compound & space group & system & theory & mean radial displacement of the defect's first coordination shell (positive outward) [Å] & max. displacement of host atoms [Å] \\
\hline
Ag1 Hf1 Zn1 & #189 & neutral point defect Va_Ag (next to 2 Ag, 6 Hf and 3 Zn), 27-atom supercell & r²SCAN & -0.065 & 0.187 \\
LaCuO3 & Imma & neutral O vacancy (6-fold site), 40-atom cell & r²SCAN & -0.083 & 0.247 \\